First-principles data

CuAl<sub>2</sub>O<sub>4</sub> (#227) / PBE / density: 4.43 g/cc / energy above the convex hull of competing phases: 63 meV/atom / E<sub>coh</sub> per atom: 5.50 eV atom⁻¹ / DOS at the Fermi level: 0.74 per eV per atom [measured: density = 4.6 g/cm³ (spinel, X-ray density)]
TiVI<sub>6</sub> (#43) / r²SCAN+rVV10 / magnetization M: 0.38 μB per atom